Calculated properties

triclinic K2Os(OH)6 (space group P-1, no. 2); r2SCAN; V/N: 10.0 Å3/atom
monoclinic C7H7MnN7O (space group Cc, no. 9); r²SCAN+rVV10; C46: -1.6 GPa
triclinic La2Te4SO14 (space group P-1, no. 2); r2SCAN; V/N: 15.7 Å3/atom
monoclinic Li2Ni2PdO6 (space group C2/m, no. 12); r²SCAN+U shifted to the HSE06 gap; 589 nm refractive index for polarization 8° off the c-axis: 2.31; refractive index at 589 nm for light polarized almost perpendicular to the bc plane: 2.71; refractive index along the b axis at 589 nm: 2.83
hexagonal Sr3AuIn3Ge2 (space group P-62m, no. 189); r2SCAN; λ_dip (reflectance): 420 nm; dip reflectance: 54 %
tetragonal Mg2HfSn (space group P4/mmm, no. 123); r2SCAN; formation energy from the elements: -0.17 eV atom⁻¹
monoclinic Ca6Bi2P (space group P2_1/c, no. 14); r²SCAN+rVV10; V/N: 33.3 Å3/atom
tetragonal MgNi4Si6 (space group I-42m, no. 121); r2SCAN; average QTAIM atomic volume of Mg: 5.5 Å^3; average QTAIM atomic volume of Ni: 13.8 Å^3; average QTAIM atomic volume of Si: 14.8 Å^3
tetragonal Sc5Ni4Au (space group P4/mmm, no. 123); r2SCAN (remark: metallic, and in good metals electrons carry most of the heat); B/G ratio: 2.67; v_l: 5.12 km s⁻¹; S-wave velocity V_S: 2.56 km s⁻¹; v_m: 2.87 km s⁻¹; Debye temp.: 337 K; minimum lattice contribution to the thermal conductivity: 0.88 W/m·K
triclinic Ag2AuIrCl8 (space group P-1, no. 2); HSE06; computed smallest valence-to-conduction band separation at the same k-point: 1.00 eV; bandgap calculated with spin–orbit coupling (SOC): 0.75 eV; computed E_g^dir (with SOC): 0.88 eV
monoclinic Rb2AuH3 (space group C2/c, no. 15); r2SCAN; V/N: 22.9 Å3/atom
orthorhombic EuPdTl2 (space group Cmcm, no. 63); r2SCAN; average QTAIM atomic volume of Eu: 21.7 Å^3; average QTAIM atomic volume of Pd: 22.4 Å^3; average QTAIM atomic volume of Tl: 27.8 Å^3
triclinic C20H10CoN12 (space group P-1, no. 2); r²SCAN+rVV10; C24: -3.2 GPa; C25: -3.2 GPa; C26: 4.1 GPa; C34: -1.4 GPa; C35: -6.0 GPa; C36: 3.8 GPa
tetragonal TaMn2Ga5 (space group I4/mmm, no. 139); r2SCAN; average imaginary part of the interband relative permittivity (800–2500 nm): 33
Ca2Hf3S8 (space group C2/m); r2SCAN; electron effective mass at 9° from the c axis: 0.63 m_0; effective mass of electrons along the crystallographic b axis: 0.73 m_0; m_n* at 9° to the bc-plane normal: 1.2 m_0
Ca3Pd4Ga4 (space group I-43m); r2SCAN; σ_abs/V for a small spherical nanoparticle in water at λ = 400–700 nm: 28 μm²/μm³; σ_abs/V for a small spherical nanoparticle in water at λ = 700–1350 nm: 4.2 μm²/μm³